First-principles data

Crystal, Case, Functional, Remark, Thermochemical threshold energy at 0 K [eV]
gas-phase dissociative electron attachment e⁻ + SnMe3(NMe2) → SnMe3⁻ + NMe2, -, r2SCAN-D4//ωB97X-D3(BJ), not checked against measurements, 0.91
gas-phase dissociative ionization e⁻ + MoO2Cl(NEtMe) → MoO2(NEtMe) + Cl⁺ + 2 e⁻, -, PBE0-D3(BJ)//ωB97X-D3(BJ), not checked against measurements, 17.30
gas-phase dissociative ionization e⁻ + InCl2(Me-amd) → InCl(Me-amd)⁺ + Cl + 2 e⁻, "Me-amd: N,N'-dimethylacetamidinato", PBE0-D3(BJ)//ωB97X-D3(BJ), not checked against measurements, 10.36
O⁻ production by DEA to gas-phase CH2CHO with C2H3 as the neutral fragment, parent molecule: vinoxy radical, r2SCAN-D4//ωB97X-D3(BJ), not checked against measurements, 4.06
gas-phase ion-pair formation e⁻ + SrCp → Sr⁺ + Cp⁻ + e⁻, -, CCSD(T)//ωB97X-D3(BJ), not checked against measurements, 6.85
"dissociative (e,2e) ionization of gas-phase SiH(OH) to OH⁺ and neutral SiH", -, PBE0-D3(BJ)//ωB97X-D3(BJ), not checked against measurements, 17.91
H⁻ + CCl2CCl⁺ ion-pair channel of gas-phase C2HCl3 under electron impact, parent molecule: trichloroethylene, r2SCAN-D4//ωB97X-D3(BJ), not checked against measurements, 12.55
gas-phase dissociative electron attachment e⁻ + AlPhCl → AlCl⁻ + Ph, -, ωB97M-V//ωB97X-D3(BJ), not checked against measurements, 1.73
the gas-phase dissociative ionization e⁻ + RuO2F2 → RuO2F⁺ + F + 2 e⁻, -, PBE0-D3(BJ)//ωB97X-D3(BJ), not checked against measurements; the double hybrid and the other functionals disagree; a ground state's spin is unsure, 13.86
gas-phase dissociative ionization e⁻ + Rh(hfac)(CO) → Rh(CO) + hfac⁺ (rearranged) + 2 e⁻, hfac: hexafluoroacetylacetonato, PBE0-D3(BJ)//ωB97X-D3(BJ), not checked against measurements, 13.71
Br⁻ + InH2⁺ ion-pair channel of gas-phase InH2Br under electron impact, -, PBE0-D3(BJ)//ωB97X-D3(BJ), not checked against measurements, 7.10
gas-phase dissociative ionization e⁻ + GeMe → Ge⁺ + CH3 + 2 e⁻, -, ωB97M-V//ωB97X-D3(BJ), not checked against measurements, 10.27
gas-phase dissociative electron attachment e⁻ + HfCl(NMe2)2 → HfCl(NMe2) + NMe2⁻, -, ωB97M-V//ωB97X-D3(BJ), not checked against measurements; the spin-orbit correction may lower a closed shell slightly too much, 3.32
the gas-phase dissociative ionization e⁻ + HfO → Hf + O⁺ + 2 e⁻, -, PBE0-D3(BJ)//ωB97X-D3(BJ), "not checked against measurements; includes a large, rough spin-orbit shift; an atom's spin-orbit lowering may be too small", 21.99
gas-phase dissociative electron attachment e⁻ + ZnMe(NSi2H6) → ZnMe + NSi2H6⁻, -, CCSD(T)//ωB97X-D3(BJ), not checked against measurements, 1.29
the gas-phase dissociative ionization e⁻ + ZnMe(dmp) → Zn(dmp)⁺ + CH3 + 2 e⁻, dmp: 3-dimethylaminopropyl, PBE0-D3(BJ)//ωB97X-D3(BJ), not checked against measurements, 8.73